Calculated properties

Task: estimate the r2SCAN+rVV10 result for the TlGdTe₂ (101̄7) surface in R3̄m, no. 166 (half a plane of Tl termination above Te, from the bulk band edges).
Answer: IP 3.99 eV

Q: What does r2SCAN+rVV10 give for the Ag₂MgSnSe₄ (001) surface in I4̄2m, no. 121 (half a plane of Ag termination above 2 Se, from the bulk band edges)?
A: The IP is 5.25 eV.

Task: estimate the HSE result for the (001) surface of MgCdSi2P4 in I-4 (ending in half a plane of P over MgSi, from the bulk band edges).
Answer: IP 6.23 eV

Task: estimate the HSE result for the (100) surface of HgZnTe2 in P-4m2 (ending in ZnTe over HgTe, from the bulk band edges).
Answer: IP 5.30 eV

Task: estimate the r²SCAN result for the BiB₂O₄F (101̄0) surface in P3₂, no. 145 (F (out of BiF₂) termination above O and Bi, from the bulk band edges).
Answer: IP 7.88 eV

Q: What does HSE give for the (010) surface of AgMgNiF6 in C2/c (ending in Mg over 2 F and NiF2, from the bulk band edges)?
A: The IP is 7.78 eV.

Task: estimate the r2SCAN+rVV10 result for the (001) surface of Sn2S3 in P21/m (ending in S over Sn, from the bulk band edges).
Answer: IP 5.63 eV
Measurements on Sn2S3 (Pnma) find an ionisation energy of 4.66 eV (single crystal, 300 K, XPS).

Q: What does r2SCAN+rVV10 give for the In₄Te₃ (100) surface in Pnnm, no. 58 (In termination above In and InTe₃, from the bulk band edges)?
A: The IP is 4.17 eV.

Task: estimate the r²SCAN result for the (01-12) surface of BiCuF6 in R-3 (ending in F over 2 F, from the bulk band edges).
Answer: IP 8.34 eV

Q: What does r²SCAN give for the ordered AgAlSe₀.₅S₁.₅ (201̄) surface in C2, no. 5 (Ag termination above S, from the bulk band edges)?
A: The IP is 6.01 eV.

Q: What does r²SCAN give for the (10-1) surface of K4Na2Si6O15 in C2/c (ending in K over K, Na, O, O, O and Si, from the bulk band edges)?
A: The IP is 3.64 eV.

Q: What does r2SCAN+U give for the CaMn(BO₃)₂ (101̄1) surface in R3̄, no. 148 (O termination above half a plane of Ca and B, from the bulk band edges)?
A: The IP is 6.96 eV.

Q: What does HSE give for the BiTe₂ (010) surface in C2/m, no. 12 (BiTe₂ termination above BiTe₂, from the bulk band edges)?
A: The IP is 5.02 eV.

Task: estimate the HSE result for the (001) surface of Pr3SbO7 in Cmcm (ending in 2 O over PrSb, from the bulk band edges) (remark: 4f levels left out).
Answer: IP 6.57 eV

Q: What does HSE give for the (10-1) surface of HP2-SiS2 in P21/c (ending in Si over 4 S, from the bulk band edges)?
A: The IP is 7.67 eV.

Task: estimate the HSE result for the FeRuO₄ (111̄) surface in P2₁/c, no. 14 (0.25 O (out of O) termination above O, from the bulk band edges).
Answer: IP 7.79 eV